Computed values

- NbCoGe in #216: HSE Voigt–Reuss–Hill shear modulus 115.0 GPa, E_Hill 290.8 GPa, elastic modulus C11 362.8 GPa, elastic modulus C12 127.1 GPa, elastic modulus C44 113.1 GPa, Poisson's ratio (Voigt–Reuss–Hill average) 0.264
- ordered CuInS₁.₅Te₀.₅ in #5: HSE calculated maximum bandgap in the neighbourhood of the Fermi energy 1.090 eV, calculated electronic gap between occupied and empty levels 1.090 eV
- AuNi₅Se₈ in #216, neutral missing selenium atom (v_Se) (next to 1 Au and 3 Ni), calculated in a cell of 28 atoms: r²SCAN near-Fermi-level density of states (DOS, window half-width ≈ 0.4 eV) 0.584 states/eV per atom
- ScInN2 in P3m1, Pb substituting for Sc (site 1 of 3), 1 in 9: r²SCAN a-axis lattice constant 3.576 Å, lattice constant c 16.53 Å, mean distance between the dopant and its 4 nearest neighbours 2.322 Å, lattice volume change on a per-atom basis 2.691 %
- stannite Cu2ZnGeSe4 in I-42m, Ta substituting for Cu, 1 in 8: vdW-DF3-opt2 (remark: doubtful: it includes the strain energy of another functional's geometry) substitution energy E_sub 1.33 eV
- Ti₅Ga₂Sn in #69, germanium substituting for tin (Ge_Sn), substitution level 1/4: DFT-LDA near-Fermi-level density of states (DOS, window half-width ≈ 0.4 eV) 1.275 states/eV per atom
- TiNb₂Cu in #99, molybdenum substituting for titanium (Mo_Ti), substitution level 1/8: r²SCAN substitution energy E_sub 0.30 eV
- Hf₄InSn in #124, niobium substituting for hafnium (Nb_Hf), substitution level 1/16: HISS near-Fermi-level density of states (DOS, window half-width ≈ 0.4 eV) 0.416 states/eV per atom